DFT results

OH-terminated amorphous SiO2 (4.1 OH nm⁻²), reaction Si(OH)(OtBu)3 → C12H27O4Si* + H* (by O-H scission, opening one of the surface's Si-O bonds; Si(OH)(OtBu)3 = tris(tert-butoxy)(hydroxy)silane), surface cell area 1.45 nm², p = 10 Pa | transition-state theory on HSE06-D3(BJ)//r²SCAN+rVV10 (remark: r2SCAN+rVV10 missed its lab check on sticking probabilities; one patch of a glass that a learned potential made; the product can fall back, so it assumes a further step that takes 1 s; the slab has a lower form) | log10 of the net rate per site in s⁻¹ at 150 °C, for this reaction in the absence of competing ones: -2.0 | log10 of the net rate per site in s⁻¹ at 250 °C, for this reaction in the absence of competing ones: -2.0 | log10 of the net rate per site in s⁻¹ at 350 °C, for this reaction in the absence of competing ones: -4.2 | log10 of the net rate per site in s⁻¹ at 450 °C, for this reaction in the absence of competing ones: -5.9